orthorhombic Fe2Rh [Pmma] / DFT-r2SCAN / largest atomic moment 3.29 μB / magnetisation 2.12 T / size of the spin polarisation at Fermi level 15 % / lead of parallel spins over the best other order 72 meV per magnetic atom
orthorhombic CoIrTi4 [Cmmm] / DFT-r2SCAN (remark: the magnetic order is undecided) / largest atomic moment 1.40 μB / magnetisation 0.00 T / size of the spin polarisation at Fermi level 0.00 % / lead of parallel spins over the best other order -2 meV per magnetic atom
VCrH4 [P4/mmm] / DFT-r2SCAN / largest atomic moment 2.14 μB / magnetisation 0.00 T / size of the spin polarisation at Fermi level 0.00 %
Cu4O [C2/c] / DFT-r2SCAN / largest atomic moment 0.54 μB / magnetisation 0.03 T / size of the spin polarisation at Fermi level 14 % / lead of parallel spins over the best other order -33.8 meV per magnetic atom
CuNi2PtO5 [C2/m] / r²SCAN+U / largest atomic moment 1.66 μB / magnetisation 0.12 T / size of the spin polarisation at Fermi level 99 % / lead of parallel spins over the best other order -44 meV per magnetic atom
LaAuRuO4 [P2/c] / DFT-r2SCAN / largest atomic moment 1.00 μB / magnetisation 0.00 T / size of the spin polarisation at Fermi level 0.00 % / lead of parallel spins over the best other order -66 meV per magnetic atom
orthorhombic Ge2MnPd [Pmn21] / DFT-r2SCAN / largest atomic moment 3.25 μB / magnetisation 0.54 T / size of the spin polarisation at Fermi level 21 % / lead of parallel spins over the best other order 52 meV per magnetic atom
triclinic Gd2Mg2O5 [P-1] / DFT-r2SCAN (remark: the magnetic order is undecided) / largest atomic moment 6.86 μB / magnetisation 0.00 T / lead of parallel spins over the best other order -4 meV per magnetic atom
trigonal CoMn2Si3 [P3] / DFT-r2SCAN (remark: the magnetic order is undecided) / largest atomic moment 2.42 μB / lead of parallel spins over the best other order 4 meV per magnetic atom
rhombohedral La2LiMnO6 [R-3] / r²SCAN+U / largest atomic moment 2.54 μB / magnetisation 0.20 T / size of the spin polarisation at Fermi level 100 % / lead of parallel spins over the best other order 33 meV per magnetic atom
cubic Co4Fe3In [Im-3m] / DFT-PBEsol / largest atomic moment 2.83 μB / magnetisation 1.74 T / size of the spin polarisation at Fermi level 28 % / lead of parallel spins over the best other order 99 meV per magnetic atom
tetragonal BaNiO4Y [P4/mmm] / r²SCAN+U / largest atomic moment 0.83 μB / magnetisation 0.00 T / lead of parallel spins over the best other order -1 meV per magnetic atom